Simulation summary

crystal & space group & method & ΔHf [eV per atom] \\
\hline
WSSe & P3̄m1, trigonal & LDA & -0.82 \\